First-principles data

formula, space group, method, average volume per atom [Å³ per atom]
LaLu3O6, P21/m, r²SCAN, 14